Calculated properties

Sr2Zr7O16 (R-3), Li on Sr's site, in the growth that favours it most; r²SCAN with HSE06 band edges; defect formation energy with EF halfway between the VBM and CBM 0.50 eV
Li8N2Se (I41md), interstitial Li; HSE06; trap level Et − Ev (+1/0) 2.99 eV; trap depth Ec − Et (+1/0) 0.01 eV
HfSiO4 (I41/amd, #141), P atom occupying a Si lattice site adjacent to a vacancy on the Si sublattice (P_Si–V_Si); HSE06 (remark: P_Si–v_Si(-3) may not be converged; P_Si–v_Si can rearrange into a lower defect); metastable trap level Et − Ev (−2/−3) 2.79 eV; metastable trap depth Ec − Et (−2/−3) 4.45 eV
cubic inverse perovskite Ca3GeO (100), outermost layer a half-occupied layer of Ca2O, subsurface CaGe; r2SCAN (remark: The ionisation energy lies outside the usual range, so it may be wrong); change in distance of the outermost O atoms from the slab midplane on relaxation -0.16 Å